Y6CoTe2 (space group Amm2, #38) was studied in r2SCAN+rVV10, where its mean Y Bader volume equals 21.1 Å3, its mean Co Bader volume equals 33.6 Å3 and its mean Te Bader volume equals 39.3 Å3. Ba5In2As6 (space group Pbam, #55) was studied in r2SCAN+rVV10, where its mean Ba Bader volume equals 28.1 Å3, its mean In Bader volume equals 24.6 Å3 and its mean As Bader volume equals 37.8 Å3. Within DFT-r2SCAN, Cs2Rb4Be2O5 (space group C2/m, #12) is found to have a mean Cs Bader volume of 34.1 Å3, a mean Rb Bader volume of 24.1 Å3, a mean Be Bader volume of 1.8 Å3 and a mean O Bader volume of 19.1 Å3. Within r2SCAN+U, CaEuFeNbO6 (space group F-43m, #216) is found to have a mean Ca Bader volume of 12.9 Å3, a mean Eu Bader volume of 17.1 Å3, a mean Fe Bader volume of 7.1 Å3, a mean Nb Bader volume of 8.5 Å3 and a mean O Bader volume of 13.0 Å3. Within DFT-r2SCAN, AuIrSe2 (space group R-3m, #166) is found to have a mean Au Bader volume of 29.8 Å3, a mean Ir Bader volume of 17.6 Å3 and a mean Se Bader volume of 20.8 Å3. Within r2SCAN+rVV10, CuC10N2H8Cl4 (space group P-1, #2) is found to have a mean N Bader volume of 12.0 Å3, a mean H Bader volume of 5.8 Å3, a mean Cu Bader volume of 10.7 Å3, a mean C Bader volume of 10.1 Å3 and a mean Cl Bader volume of 30.1 Å3. Within r2SCAN+rVV10, K2PdBr2Cl4 (space group I4/mmm, #139) is found to have a mean K Bader volume of 21.4 Å3, a mean Pd Bader volume of 12.9 Å3, a mean Br Bader volume of 33.0 Å3 and a mean Cl Bader volume of 28.9 Å3. Pr4Ni7In8 (space group Cmmm) was studied in DFT-r2SCAN, where its mean Pr Bader volume equals 21.5 Å3, its mean Ni Bader volume equals 16.4 Å3 and its mean In Bader volume equals 22.8 Å3. Sr4ZrTi3O12 (space group Pmmm, #47) was studied in DFT-r2SCAN, where its mean Sr Bader volume equals 16.0 Å3, its mean Zr Bader volume equals 9.3 Å3, its mean Ti Bader volume equals 6.7 Å3 and its mean O Bader volume equals 13.1 Å3. Within r2SCAN+rVV10, CaAcAsTe (space group R3m, #160) is found to have a mean Ca Bader volume of 15.0 Å3, a mean Ac Bader volume of 26.9 Å3, a mean As Bader volume of 41.1 Å3 and a mean Te Bader volume of 47.8 Å3. Within r2SCAN+U, BaNdCo2O5 (space group P4/mmm, #123) is found to have a mean Ba Bader volume of 21.7 Å3, a mean Nd Bader volume of 15.4 Å3, a mean Co Bader volume of 9.5 Å3 and a mean O Bader volume of 12.4 Å3. Within DFT-r2SCAN, La2Rh4ZnGe3 (space group P-4m2, #115) is found to have a mean La Bader volume of 20.8 Å3, a mean Rh Bader volume of 20.1 Å3, a mean Zn Bader volume of 13.6 Å3 and a mean Ge Bader volume of 16.5 Å3. (HPOCl3)(AsF6) (space group Pnma, #62) was studied in r2SCAN+rVV10, where its mean H Bader volume equals 1.1 Å3, its mean As Bader volume equals 5.0 Å3, its mean P Bader volume equals 4.7 Å3, its mean O Bader volume equals 17.1 Å3, its mean Cl Bader volume equals 29.7 Å3 and its mean F Bader volume equals 15.1 Å3. Within DFT-r2SCAN, CrGeON (space group P4/mmm) is found to have a mean Cr Bader volume of 9.4 Å3, a mean Ge Bader volume of 10.5 Å3, a mean O Bader volume of 11.1 Å3 and a mean N Bader volume of 11.8 Å3. In2SnSbTe4 (space group P2/m, #10) was studied in r2SCAN+rVV10, where its mean In Bader volume equals 24.3 Å3, its mean Sn Bader volume equals 25.3 Å3, its mean Sb Bader volume equals 27.0 Å3 and its mean Te Bader volume equals 36.4 Å3. Within r2SCAN+rVV10, C12H14Cl2N2Pd (space group P-1, #2) is found to have a mean N Bader volume of 11.7 Å3, a mean H Bader volume of 6.2 Å3, a mean Pd Bader volume of 18.9 Å3, a mean C Bader volume of 10.1 Å3 and a mean Cl Bader volume of 30.9 Å3.